DFT results

[DFT (LDA)] rutile cell of 8 TiO2 formula units in which hafnium replaces 1 of the titanium atoms, (001)-oriented film under -2% epitaxial strain, C2/m symmetry, axes of the ideal rutile cell, a ≤ b (remark: not checked against measurements): lattice parameter a = 4.495 angstrom, unit cell parameter b = 4.495 angstrom, unit-cell dimension c = 2.996 angstrom, V_cell/Z = 30.27 Å³, largest deviation of α, β or γ from 90° = 0.4 deg
[PBE0-D3(BJ)//ωB97X-D3(BJ)] gas-phase ion-pair formation e⁻ + CuH(dmap) → CuH⁻ + dmap⁺ (rearranged) + e⁻, dmap: 1-dimethylamino-2-propoxo (remark: not checked against measurements): reaction threshold energy from thermochemistry at 0 K = 7.11 eV
[RPBE//rev-vdW-DF2] I* on N/Ti-terminated TiN(100) (remark: the same calculation in rev-vdW-DF2 missed its lab check): adsorption energy E_ads (negative = bound) = -2.56 eV, reaction energy of formation from gaseous HI and gaseous H2 = -1.53 eV
[r2SCAN+rVV10] amorphous SiOCN with 11% H (modelled as Si40O40N18C10H14), reaction Si-N + HF → Si-F + H-N of one molecule with one Si-N bond, at one 1.72 Å bond picked as typical, with the attacked Si bonded to 2 O and 2 N, and the leaving N to 3 Si at angles of 118° and 118° to the bond, in the product (remark: the glass is a bond-switching model; the attacked bond doesn't fully break): d(Si–N) between the attacked and leaving atoms = 1.90 angstrom, d(Si–F) between the attacked atom and the F from the molecule = 1.67 angstrom, F–H distance (F from the molecule, H the transferred atom) = 2.63 angstrom, leaving N–transferred H separation = 1.04 angstrom
[r2SCAN+rVV10] bare TiSi2 (001) substrate (C54 phase), surface Si atom (bonded to 2 Si and 4 Ti, and to Si of the adsorbate; 0.1 Å below the adsorbate-free surface's top heavy atom) beside intact adsorbed SiF4, coverage 0.64 × 10¹⁴ cm⁻² (remark: the thin slab distorts; the surface is metastable, as it has a lower form; a bond of the surface opens): shortest Si–Si bond = 2.41 angstrom, longest Si–Si bond length = 2.55 angstrom, minimum Si–Ti bond length = 2.57 angstrom, maximum bond distance r_max(Si–Ti) = 3.06 angstrom, Si–Si(adsorbate) bond length = 2.37 angstrom
[r2SCAN on r2SCAN+rVV10 geometries] (110) surface of molybdenum with a 2×1 superstructure of oxygen in threefold hollows at half-monolayer coverage, Cl atom (in Cl3Hf; bonded to Hf, and to Mo of the surface) of reacted HfCl4 (split into Cl3Hf (on Mo and O) and Cl (on Mo)), coverage 0.89 × 10¹⁴ cm⁻² (remark: other products may be lower): ground-state Bader charge of Cl = -0.62 e, Bader atomic charge q(Cl) in the core-hole final state, hole charge counted = -0.03 e, extra electrons in the adsorbate's Bader volumes with the core hole relative to the ground state (overestimate of charge transfer) = 0.53
[rev-vdW-DF2 on r2SCAN+rVV10 geometries] isolated manganese atom on a free-standing hexagonal BN monolayer with a single boron vacancy (remark: not checked against measurements; leaving the opening costs more): activation energy for penetration of the sheet from the site where it lands = 0.75 eV
[r2SCAN+rVV10//rev-vdW-DF2] CH3CH(CH3)CHC(CH3)CH3/Ru(10-15) (remark: the same calculation in rev-vdW-DF2 missed its lab check on binding energies): Gibbs adsorption energy within the harmonic approximation at 200 °C and 10 Pa = -0.99 eV, Gibbs adsorption energy within the harmonic approximation at 300 °C and 10 Pa = -0.69 eV, Gibbs adsorption energy within the harmonic approximation at 400 °C and 10 Pa = -0.39 eV